At the PW6B95-D3(BJ)//ωB97X-D3(BJ) level, the gas-phase reaction Al(CH3CH(CH3)O)(CH3)2 + SiF(OSiH3)3 → Al(CH3CH(CH3)O)(CH3)F + Si(CH3)(OSiH3)3 (second reactant: a molecular model of a fluoride; surface modeled: silica) (remark: not checked against measurements; a lower saddle may exist) shows a ΔH‡ (298 K, singlet path, vs. separated reactants) of 36.1 kJ mol⁻¹. According to r2SCAN, a substitutional arsenic dopant neighboring an interstitial hydrogen atom in diamond (carbon) (M_tot = 0 μ_B at q = +2, M_tot = 1 μ_B at q = +1) (remark: the pair isn't bound at some charges; such energies were too low in their lab check) has a vertical transition energy for radiative electron capture, initial charge state +2 of 2.91 eV and a vertical excitation energy from the VBM to the defect level, initial charge state +2 of 1.45 eV. At the HSE06 level, Ga on Zr's site in monoclinic ZrO2 (P21/c) (charge 0, spin 1/2, about C1 symmetry, nucleus: Ga with 6 O at 1.91 to 2.16 Å, part of the defect, 2.16 Å from the atom with the most spin) (remark: a lower, rearranged state exists; the isotropic part lacks core polarization) shows a gallium-69 contact hyperfine constant of -40.3 MHz and an axial hyperfine coupling constant b of ⁶⁹Ga (with A∥ = a + 2b) of -0.72 MHz. At the r2SCAN level, an O atom (bonded to 3 In; 3.64 Å from the defect) at interstitial H (charge -1; as a hydroxyl; nearest metals Ga at 2.3 Å, In at 2.7 Å, Zn at 2.7 Å, In at 2.9 Å and In at 3.0 Å) in non-crystalline In–Ga–Zn oxide with [In]:[Ga]:[Zn] = 2:1:3 (remark: such values missed their lab check; a learned potential made the glass; the structure isn't a minimum in HSE06; it may ionize in a larger cell; metals trap two of the electrons, and in HSE06 such forms are almost never as stable as charge +1; the sign means little, as η is near 1) shows a ¹⁷O quadrupole coupling C_Q (eQV_zz/h) of -4.20 MHz and a η (EFG) of 0.93. According to rev-vdW-DF2, an ordered monolayer of the carboxylic acid C5H10O2 (R-COOH → RCOO* + H*, R = butyl, H* on a surface anion) on hexagonal La₂O₃, clean (0001) surface (Γ = 3.74 molecules nm⁻², 2/cell) (remark: this kind of calculation missed its lab check; includes a rearrangement of the surface) has a film thickness from the topmost atom of the uncoated substrate to the topmost atom of the monolayer, ignoring hydrogen of 4.8 Å. According to harmonic transition-state theory on optB88-vdW//rev-vdW-DF2, the surface reaction SiHOC(CH₃)(CHC(CH₃)(O))_ads → acac_ads + SiH_ads on Rh(100) (acac: acetylacetonate) (remark: the same calculation in rev-vdW-DF2 missed its lab check on barriers; the barrier may be too low, as DFT didn't follow the whole path) has a log10(k_1/s⁻¹), forward step, T = 200 °C of 9.3, a log10(k_1/s⁻¹), forward step, T = 300 °C of 9.9, a log10(k_1/s⁻¹), forward step, T = 400 °C of 10.3 and a log10 of the backward rate constant in site⁻¹ s⁻¹ at 300 °C and unit coverages of 6.7. According to harmonic transition-state theory on optB88-vdW//rev-vdW-DF2, the reaction HfCp2(NH)* → HfCp2N* + H* on Hf/N-terminated HfN(100) (remark: the same calculation in rev-vdW-DF2 missed its lab check on barriers; an adsorbate's ring lies on the surface, and has nearly left its metal) has a log10(k_1/s⁻¹), forward step, T = 200 °C of -5.9, a log10(k_1/s⁻¹), forward step, T = 300 °C of -2.7, a log10(k_1/s⁻¹), forward step, T = 400 °C of -0.4 and a log10 of the backward rate constant in site⁻¹ s⁻¹ at 300 °C and unit coverages of -2.5. According to PBEsol on HSE06 geometries, substitutional aluminum on the gallium site neighboring substitutional iron on the gallium site in β-gallium sesquioxide (No. 12) (charge +1, spin 2, on the Ga site with 6 O at a mean 2.00 Å and the Ga site with 6 O at a mean 2.00 Å, about C1 symmetry, nucleus: Ga with 4 O at 1.82 to 1.90 Å, 3.29 Å from the atom with the most spin) (remark: the ground state is unsure) has a nuclear quadrupole coupling constant (NQCC) of gallium-69 of 20.3 MHz and a ∫(ρ↑ − ρ↓) dV over the atom's Voronoi cell of 0.007 electrons. At the PBEsol on r²SCAN+rVV10 geometries level, a vacuum-separated ZrO₂ (-111) slab containing 6 cation layers and constructed from the monoclinic structure (space group P21/c) (adsorbate-free, 1 Sr substituted for Zr and 1 O removed per 44 Å² cell, Sr one cation layer below the outermost) (remark: the same calculation in r2SCAN+rVV10 missed its lab check; includes a move of the O vacancy to the surface) shows a Sr dopant segregation energy from the center of the film (negative favors segregation) of -0.776 eV per Sr. At the r²SCAN on r²SCAN+rVV10 geometries level, a Sb atom (in C2H6NSb; bonded to N, and to O of the surface) of the adsorbed product of the step O-Sb(NMe2)2* + H → O-Sb(NMe2)* + HNMe2 (earlier: Sb(NMe2)3 binds at O-H and loses NMe2 as HNMe2) on α-cristobalite SiO2(101) with 4.9 single silanols per nm² (coverage 0.61 per nm²) (remark: the product may have lower forms) shows a ground-state Bader charge of Sb of 1.16 e and a ground-state spin moment on the antimony atom of 0.37 μB. According to HISS, an O vacancy with added N near the interface of amorphous HfO2 on amorphous SiO2 (2.7 Å into the amorphous HfO2 from interface 1) (remark: one site in one model; includes a wider rearrangement of the stack; the same calculation in HSE06 missed its lab check) has a +3/+1 CTL referenced to the VBM of amorphous HfO₂ of 2.08 eV. According to PBEsol on r²SCAN geometries, an interstitial lithium atom in iridium monosilicide (No. 62) (remark: not checked against measurements) has an E_sol(Li) vs. bulk Li of 0.51 eV. At the HSE06 at r²SCAN's lattice level, B on Ga's site next to Cu on Ga's site in zinc-blende GaAs (F-43m) (charge -2, Cs symmetry, local vibrational mode: the 3rd highest of 3) shows a harmonic mode frequency ω (64-site supercell, Brillouin zone sampled at one point) of 477 1/cm. At the r²SCAN+rVV10 + harmonic transition-state theory on rescaled r²SCAN geometries and vibrations level, interstitial argon diffusion in titanium (No. 194) (maximum over directions in the (001) plane, p(Ar) = 1 bar, assuming infinite dilution and no compound formation) (remark: not checked against measurements) shows a log₁₀[Φ/(atoms m⁻¹ s⁻¹)] at 100 °C of -77.7, a log₁₀[Φ/(atoms m⁻¹ s⁻¹)] at 400 °C of -35.9 and a log₁₀[Φ/(atoms m⁻¹ s⁻¹)] at 800 °C of -16.4. According to rev-vdW-DF2, the splitting of adsorbed SiHCl₃ into adsorbed SiHCl₂ and one chlorine adatom on Si-terminated TaSi₂(10-12) with silicon predeposited at an areal density of 11.8 atoms/nm² (1.53 nm² surface supercell) (remark: not checked against measurements) has a reaction energy at infinite separation of the adsorbed species of -1.07 eV. According to PBEsol on rescaled r²SCAN geometries, decohesion at a (111) layer of titanium atoms substituting for iridium in iridium (No. 225) (1 Ti per 4 primitive in-plane unit cells (planar density 3.91 × 10¹⁴ cm⁻²), electrically neutral cell, fracture plane between layers initially 2.22 Å apart) (remark: the same calculation in r2SCAN missed its lab check) has a relaxed ΔW_sep per Ti atom (bulk-to-surface E_seg, negative if embrittling) of 0.39 eV and a relaxed (W_sep − W_sep,pure)/W_sep,pure of 4.6 %. At the r2SCAN level, Mo substituting for Si at the (101) twin boundary in MnP-type NiSi (0.99 solute atoms per nm²) (remark: a lower structure may exist) shows a minimum Mo-Ni distance of 2.39 Å, a minimum Mo-Si distance of 2.74 Å, a molybdenum solute charge by Bader partitioning of 0.81 e and an expansion normal to the boundary relative to the clean boundary of 0.02 Å. According to PBE0-D3(BJ) on r²SCAN+rVV10 geometries, the reaction Hf-O + H2 → Hf-H + H-O of one molecule with one Hf-O bond in glassy HfAl₂O₅ (at one 2.07 Å Hf–O bond chosen for a low-energy product, with the attacked Hf bonded to 7 O and the leaving O bonded to 2 Al and 1 Hf at 103° and 104° to the bond) (remark: the same calculation in r2SCAN+rVV10 missed its lab check on reaction energies; a learned potential made the glass; other bonds change too; the search is unsure in glasses with a metal; the attacked bond doesn't fully break) has an energy of the product minus that of the free molecule plus the empty glass of 0.25 eV. At the HSE06 level, C on O's site next to Ti on In's site in bixbyite In2O3 (Ia-3) (charge +2, spin 1/2, on the In site with 6 O at a mean 2.19 Å, about C1 symmetry, nucleus: Ti with 5 O at 1.97 to 2.07 Å and 1 C at 1.99 Å, part of the defect, 1.99 Å from the atom with the most spin) (remark: transition-metal guests' couplings missed their lab check) shows a principal value of A(⁴⁷Ti) with the smallest magnitude of 1.25 MHz, a principal value of A(⁴⁷Ti) with the second-largest magnitude of 2.80 MHz, a ⁴⁷Ti hyperfine matrix eigenvalue with the largest absolute value of 5.04 MHz and a core-polarization contribution to the ⁴⁷Ti isotropic hyperfine coupling of -0.41 MHz. At the HSEsol level, substitutional beryllium on the silicon site neighboring substitutional phosphorus on the carbon site in 4H-carborundum (lowest-energy structure taken separately for each charge) (remark: the spin is unsure; not checked against measurements) shows a lowest eigenvalue of the elastic dipole tensor in charge state +1, with the Fermi level at the VBM (positive for lattice expansion) of -1.5 eV, a P_2 (principal elastic dipole components ordered P_1 ≤ P_2 ≤ P_3, positive = expansive), q = +1, E_F = E_VBM of 13.1 eV and an elastic dipole tensor, max. principal value (q = +1, E_F at VBM, > 0 for expansion) of 16.0 eV. According to PBEsol, the band of the scissor of NH2 bonded to Si (2 modes per cell) at the reacting site before the step N-H* + Hf(NEtMe)4 → N-Hf(NEtMe)3* + HNEtMe on dimerized Si(100)-(2×1) slab with one Si–NH₂ and one Si–H bond per dimer (all Si–NH₂ on the same side of the row) (1.2 nm² supercell) (remark: not checked against measurements; rough, from few k-points) has an in-plane infrared intensity I_x + I_y per cell of 19 km/mol. At the rev-vdW-DF2 with HSE06 band edges level, Sn on In's site in InAl3As4 (P-43m) (an ordered alloy, with the pure elements as reservoirs) (remark: not checked against measurements) shows a defect formation energy E^f for a mid-gap Fermi level of 0.53 eV and a q minimizing the formation energy E_f(q) at E_F = E_g/2 above the VBM of 1 e. At the harmonic transition-state theory on optB88-vdW//rev-vdW-DF2 level, the reaction HMe-amd* → Me-amd* + H* on Al-terminated NiAl(100) (HMe-amd: N,N'-dimethylacetamidine, Me-amd: N,N'-dimethylacetamidinate) (remark: the same calculation in rev-vdW-DF2 missed its lab check on barriers) shows a log10(k_1/s⁻¹), forward step, T = 200 °C of 4.6, a log10(k_1/s⁻¹), forward step, T = 300 °C of 6.2, a log10(k_1/s⁻¹), forward step, T = 400 °C of 7.3, a log10 of the backward rate constant in site⁻¹ s⁻¹ at 300 °C and unit coverages of 0.5 and a log10 of the probability of reaction per surface impingement from the gas at 300 °C of 0.0. According to LC-ωPBE-D3(BJ)/SMD//B3LYP-D4, Si-Cl scission by OH⁻ (aq., Si(SiH₃)₃-Cl cluster for post-halogen-etch Si) (6 additional explicit water molecules, 1 M etchant, direct pathway without adduct formation) (remark: this method missed its lab check; rough, as its top isn't a saddle) has an overall free-energy barrier ΔG‡ (25 °C, largest climb from the reactants or any earlier minimum) of 28.1 kJ mol⁻¹ and a per-bond log10 TST rate (rate in s⁻¹) for 1 M etchant at T = 25 °C of 7.9. According to ωB97M-V/C-PCM//B3LYP-D4, the aqueous cleavage of the Si-O bond of Si(OSiH3)(CH3)2-OSiH3 (a cluster model of a low-k organosilicate) by HF with H3PO4 (3 further explicit waters, etchant at 1 mol/L, its parts already together, associative path) (remark: this method missed its lab check) has an overall free-energy barrier ΔG‡ (25 °C, largest climb from the reactants or any earlier minimum) of 93.8 kJ mol⁻¹ and a per-bond log10 TST rate (rate in s⁻¹) for 1 M preassociated etchant at T = 25 °C of -3.6. According to HSE06 (relaxed in HSE06), interstitial H in non-crystalline In-Y oxide of metal ratio In:Y = 5:1 (remark: a learned potential made the glass; not checked against measurements) has a standard deviation among sites of the lowest single-hop oxygen-to-oxygen proton hopping barrier, charge state +1 of 0.26 eV. According to PBEsol on r²SCAN+rVV10 geometries, perovskite BaZrO3 with 1 Bi for Ba and 1 Na for Ba in 8 formula units (lowest arrangement found, stress-free, space group Pm, pseudocubic axes a ≤ b ≤ c) (remark: not checked against measurements) has an average BEC of Bi along a of 4.69 e, a mean bismuth dynamical effective charge along the b axis of 3.75 e, an avg. Bi Born effective charge (BEC, cc component) of 3.79 e, an average BEC of Zr along a of 6.08 e, a mean zirconium dynamical effective charge along the b axis of 5.93 e and an avg. Zr Born effective charge (BEC, cc component) of 5.92 e. According to PBEsol on HSE06 geometries, Lu on Hf's site next to W on Hf's site in monoclinic HfO2 (P21/c) (charge -1, spin 1, about C1 symmetry, nucleus: Hf with 7 O at 2.04 to 2.24 Å, 3.41 Å from the atom with the most spin) has a ∫(ρ↑ − ρ↓) dV over the atom's Voronoi cell of 0.012 electrons. At the r2SCAN level, an ordered alloy with Ta substituting for 1 of 16 W atoms in wolfram (No. 229) (neutral W₁₅Ta supercell, space group Pm-3m, uniaxial tension along [100], transverse stresses relaxed) shows a strain perpendicular to both the pulling direction and [010] at 15% axial extension of -4.3 %, a strain perpendicular to both the pulling direction and [010] at 17.5% axial extension of -5.2 %, a strain perpendicular to both the pulling direction and [010] at 18.8% axial extension of -5.6 % and a strain perpendicular to both the pulling direction and [010] at 20% axial extension of -6.1 %. At the PBEsol on HSE06 geometries level, substitutional germanium on the aluminum site neighboring substitutional zirconium on the aluminum site in alpha-aluminum(III) oxide (No. 167) (charge -1, spin 1/2, about C3 symmetry, nucleus: Zr with 6 O at 2.01 to 2.18 Å, part of the defect, 2.68 Å from the atom with the most spin) shows a ⁹¹Zr quadrupole coupling constant C_Q of -7.77 MHz and a ∫(ρ↑ − ρ↓) dV over the atom's Voronoi cell of 0.192 electrons. At the r²SCAN+rVV10//rev-vdW-DF2 level, MoO₂Cl₂* → MoOCl₂* + O* on the Si-terminated tetragonal MoSi₂(112) surface with 4.0 N(CH₃)₂/nm² preadsorbed (1.24 nm² surface supercell) (remark: the same calculation in rev-vdW-DF2 missed its lab check on clean surfaces' barriers; the surface itself rearranges) shows a ΔE_TS relative to the clean surface (gas-phase reference for both) of 0.07 eV. At the r²SCAN+rVV10 on rescaled r²SCAN geometries level, an interstitial fluorine atom in columbium (No. 229) (HF/H₂ atmosphere at 1 bar per gas, in the absence of compound formation) (remark: not checked against measurements) shows a base-10 logarithm of the solid solubility of fluorine at 100 °C in atoms per matrix atom of -8.8, a base-10 logarithm of the solid solubility of fluorine at 400 °C in atoms per matrix atom of -6.6 and a base-10 logarithm of the solid solubility of fluorine at 800 °C in atoms per matrix atom of -5.5.